DFT results

compound & space group & case & theory & result \\
\hline
tetragonal Ni₆TiGe & P4/mmm & neutral Ge vacancy, 32-site supercell & r2SCAN meta-GGA & mean outward shift of the defect site's first shell of neighbours -0.032 Å; largest shift of a host atom 0.040 Å \\
triclinic La₃Sr₃Na₃O₂F₁₆ & P1 & distant dopant pair & MS1 & net spin moment of the cell 2 μB; largest spin moment on one atom 0.731 μB \\